Q: What does r2SCAN+rVV10 give for MoSe$_2$(0001) (P6$_3$/mmc) covered by HfN(100) (Fm$\bar{3}$m) (remark: this method failed a lab check: work of separation)?
A: The work of separation is 1.00 J/m².